Within RPBE//rev-vdW-DF2, the loss of one O atom from adsorbed MoO2F2 to the Mo(110) surface, leaving MoOF2* and O*, at a NH precoverage of 10.7 per nm² (1.12 nm² cell) (remark: the layer rearranges into a higher form than its reference, and a lower one may exist; the barrier may be too high, as the path starts above the reactants' lowest state; the saddle has no imaginary mode on a rigid slab; the saddle is mainly another motion than the bond's breaking) is found to have an activation energy (E_a) relative to the adsorbed reactant state of 0.68 eV.